First-principles data

Task: estimate the PBEsol result for Zn3SSeTe (Imm2).
Answer: wavenumber of the lowest-lying optical phonon at the Brillouin zone centre (negative if imaginary) 55.27 cm^-1

Task: estimate the LDA result for MgHgPb2As3P (P1) (remark: doubtful: it includes the strain energy of another functional's geometry).
Answer: formation enthalpy 0.02 eV per atom